Simulation summary

Within r²SCAN, a Zn atom (neighbours O at 1.87, 1.91 and 1.99 Å; H at 1.74 Å; nearest metal Ga at 2.84 Å; 1.74 Å from the defect) at interstitial H (charge 0; as H on metal; nearest metals Zn at 1.7 Å, Zn at 1.8 Å, In at 3.0 Å, Zn at 3.1 Å and Ga at 3.5 Å) in low-density a-InGaZnO₄ (ρ = 5.24 g/cm³) (remark: a learned potential made the glass; the structure isn't a minimum in HSE06; this form is never the stable one in HSE06) is found to have a net s spin on the atom (in its PAW sphere) of -0.003 electrons, a net p spin on the atom (in its PAW sphere) of 0.032 electrons and a net d spin on the atom (in its PAW sphere) of 0.058 electrons.